Calculated properties

DFT-r2SCAN predicts that SrNiPtGe [P2/c] ((2+2) SL) has a mean distance from Ni to its 6 nearest neighbours of 2.464 Å and a mean distance from Pt to its 6 nearest neighbours of 2.612 Å.